Computed values

With PET-MAD-S 1.6 (machine-learned potential), we obtain for Ti5Pt3 in P-4m2 a formation enthalpy of -0.87 eV per atom.